r2SCAN + T-matrix and Boltzmann transport run on ZnInGaO4 in R3m, As on O's site, ordered model, (1 Ga + 3 Zn)-coordinated O site, neutral, 1 unpaired electron, averaged over directions (remark: this method missed its lab check; leaves out scattering by the defect's spin or reorientation; the real, disordered material conducts heat much less well) finished: phonon thermal conductivity at 300 K and a defect density of 1 × 10¹⁷ cm⁻³ = 23.9 W m-1 K-1, lattice thermal conductivity at 300 K for a defect concentration of 1 × 10¹⁸ cm⁻³ = 23.6 W m-1 K-1, lattice thermal conductivity κ_l (300 K, 1e19 defects/cm³) = 21.0 W m-1 K-1, 300 K lattice thermal conductivity at a defect density of 1E20 cm-3 = 13.7 W m-1 K-1
r2SCAN + T-matrix and Boltzmann transport run on OZn, Sb incorporated on the Zn sublattice (Sb_Zn), q = +2, S = 1/2, no electron-phonon scattering, orientational average (remark: this method missed its lab check on dopants that give free carriers; the defect's scattering is probably a little low; leaves out scattering by the defect's spin or reorientation) finished: phonon thermal conductivity at 300 K and a defect density of 1 × 10¹⁷ cm⁻³ = 47.9 W m-1 K-1, lattice thermal conductivity at 300 K for a defect concentration of 1 × 10¹⁸ cm⁻³ = 46.2 W m-1 K-1, lattice thermal conductivity κ_l (300 K, 1e19 defects/cm³) = 37.4 W m-1 K-1, 300 K lattice thermal conductivity at a defect density of 1E20 cm-3 = 18.9 W m-1 K-1, lattice thermal conductivity (LTC) with 1 × 10^21 defects/cm^3 at T = 300 K = 4.92 W m-1 K-1
PBEsol (partly with r2SCAN force constants) + T-matrix and Boltzmann transport run on wurtzite GaN in P63mc, interstitial Ni, neutral, 1e20 defects/cm³ (remark: the same calculation in r2SCAN missed its lab check; rough, as an atom is too loosely held to be harmonic) finished: 300 K lattice thermal conductivity k_⊥c = 69.9 W m-1 K-1, phonon thermal conductivity parallel to the c-axis at T = 300 K = 77.6 W m-1 K-1
r2SCAN + T-matrix and Boltzmann transport run on beta-CSi, Mn interstitial (Mn_i), defects of charge +1, ignoring scattering from mobile carriers (remark: this method missed its lab check on dopants that give free carriers; the defect's scattering is probably a little low; may not be converged in the phonon mesh) finished: phonon thermal conductivity at 300 K and a defect density of 1 × 10¹⁷ cm⁻³ = 504 W m-1 K-1, lattice thermal conductivity at 300 K for a defect concentration of 1 × 10¹⁸ cm⁻³ = 497 W m-1 K-1, lattice thermal conductivity κ_l (300 K, 1e19 defects/cm³) = 439 W m-1 K-1, 300 K lattice thermal conductivity at a defect density of 1E20 cm-3 = 259 W m-1 K-1, lattice thermal conductivity (LTC) with 1 × 10^21 defects/cm^3 at T = 300 K = 104 W m-1 K-1